Calculated properties

With DFT (PBEsol), we obtain for NiPdGeSi (space group Pmn2_1, no. 31) a density of states within about 0.2 eV of the Fermi level of 0.281 states/eV per atom.

Calculations on Cd2HfZrO6 (space group P4/mmm) with r2SCAN meta-GGA (remark: doubtful) yield a density of states within about 0.2 eV of the Fermi level of 0.029 states/eV per atom.

Calculations on PbRu2SrO6 (space group P4/mmm, no. 123) (under 2 GPa) with r2SCAN meta-GGA yield a density of states within about 0.2 eV of the Fermi level of 0.979 states/eV per atom.

With DFT (PBEsol), we obtain for W2VGe3Si3 (space group Cm, no. 8) (under biaxial strain of -4.5% in the (001) plane) a density of states within about 0.2 eV of the Fermi level of 0.297 states/eV per atom, an energy relative to the unstrained cell of 93.06 meV/atom and a mean in-plane stress, positive in tension of -26.14 GPa.

Calculations on Ge2BiGaS5 (space group P3m1, no. 156) with DFT-LDA (remark: doubtful: it relaxed to a cell whose proportions differ from the given one's by over 8%) yield a density of states within about 0.2 eV of the Fermi level of 0.307 states/eV per atom.

Calculations on FePdCo2 (space group P2_1/m, no. 11) (under biaxial strain of -2.25% in the (001) plane) with DFT-LDA yield a density of states within about 0.2 eV of the Fermi level of 1.113 states/eV per atom, a spin polarisation near the Fermi level of -59.04 % and a largest spin moment on one atom of 2.460 μB.

Calculations on TiCuLa2S6 (space group Fm-3m, no. 225) with r2SCAN meta-GGA yield a density of states within about 0.2 eV of the Fermi level of 0.281 states/eV per atom.

Calculations on Au2Sc (space group I4/mmm, no. 139) with WC yield a density of states within about 0.2 eV of the Fermi level of 0.353 states/eV per atom and a mean Fermi velocity of 5.752 10⁵ m/s.